Q: What does r²SCAN give for LiAl₃O₄(OH)₂ (R3m, no. 160)?
A: The magnetic moment is 0.00 μB/atom.

Q: What does PBE0 give for Na₄Al₂TaNbO₁₀ (Pm, no. 6)?
A: The magnetic moment is 0.00 μB/atom.

Task: estimate the r²SCAN result for MgZnCl₄ (P2₁/c, no. 14).
Answer: magnetic moment 0.00 μB/atom

Task: estimate the revTPSS result for Mg6Zn3Ga (P63mc).
Answer: magnetic moment 0.00 μB/atom